DFT results

Within GGA-PBE, the tetragonal CoNiSi4(101) surface (space group P4/mmm, tetragonal) (slab thickness = 12.4 Å) is found to have a work function of 4.90 eV.
Within r²SCAN+SOC, the (10-10) surface of MoNbAs2 (space group P-3m1) (5.8 Å film) is found to have a work function of 4.64 eV.
the eta-AuSn4(001) surface (space group Ccce, orthorhombic) (slab thickness = 13.1 Å) was studied in GGA-PBE, where its work function equals 4.23 eV.
Nb substituting for W in a sheet of WSe2 (25% Nb) was studied in r²SCAN+rVV10, where its work function equals 5.52 eV.
The (11-20) surface of Si2CGe (space group R3m) (5.0 Å film) was studied in PBE+D3(BJ), where its work function equals 4.94 eV.
Within vdW-DF-C09, a two-dimensional crystal of SiTe2 is found to have a work function of 4.96 eV.
the cubic LuAuSn(110) surface (space group F-43m, cubic) (slab thickness = 9.3 Å) was studied in r²SCAN+D3(BJ), where its work function equals 4.04 eV.
Within GGA-PBEsol, the rhombohedral CuZn(11-20) surface (space group R-3m, rhombohedral) (slab thickness = 7.8 Å) is found to have a work function of 3.87 eV.
Within DFT-LDA, the (11-20) surface of AlCu (space group P-6m2) (5.5 Å film) is found to have a work function of 4.30 eV.
the orthorhombic TiTaNbC3(010) surface (space group Imm2, orthorhombic) (slab thickness = 6.6 Å) was studied in GGA-PBE, where its work function equals 3.48 eV.
Within GGA-PBEsol, a bismuth-on-selenium substitution in a sheet of WSSe (x_Bi = 14.3%) (remark: doubtful) is found to have a work function of 4.66 eV.
A (111)-cut slab of Au (t ≈ 7 Å, outermost Au atoms replaced with Pt) was studied in MS2 (remark: doubtful), where its work function equals 5.89 eV.
A niobium-on-hafnium substitution in a sheet of HfNCl (on 1 of 8 sublattice sites) was studied in DFT-LDA, where its work function equals 4.77 eV.
Within vdW-DF-cx, the (100) surface of Hf2TiN3 (space group C2/m) (6.6 Å film) is found to have a work function of 2.42 eV.
A two-dimensional crystal of Ca2CuO2Br2 was studied in GGA-PBE, where its work function equals 5.45 eV.
In experiments on PtSi (Pnma), the work function is 5.4 eV (300 K). Within GGA-PBE, the MnP-type PtSi(001) surface (slab thickness = 12.0 Å) is found to have a work function of 4.71 eV.
Within GGA-PBEsol, the B2 MgSc(110) surface (space group Pm-3m, cubic) (slab thickness = 12.6 Å) is found to have a work function of 3.84 eV.
the tetragonal TiVC2(110) surface (space group P4/mmm, tetragonal) (slab thickness = 8.4 Å) was studied in r²SCAN, where its work function equals 4.08 eV.
In the lab, Cu (Fm-3m) shows a work function of 4.5 eV (photoelectric). Within PBE+D3(BJ), the hcp Cu(0001) surface (slab thickness = 6.4 Å) is found to have a work function of 4.82 eV.
The (110) surface of BaFe2S3 (space group Cmcm) (6.6 Å film) was studied in GGA-PBEsol (remark: doubtful), where its work function equals 3.44 eV.
Within RPBE, a (100)-cut slab of W2MoSi6 (~12 Å slab cut parallel to {112} of the tetragonal parent structure, with Ge occupying the outermost Si sites) is found to have a work function of 4.46 eV.
The (10-10) surface of Al2Cu (space group P-3m1) (10.0 Å film) was studied in GGA-PBE, where its work function equals 4.19 eV.
the trigonal AuNiPdSn(11-20) surface (space group P3m1, trigonal) (slab thickness = 4.0 Å) was studied in WC, where its work function equals 4.69 eV.
The (010) surface of VTiSi2 (space group Cmmm) (8.4 Å film) was studied in DFT-LDA, where its work function equals 4.17 eV.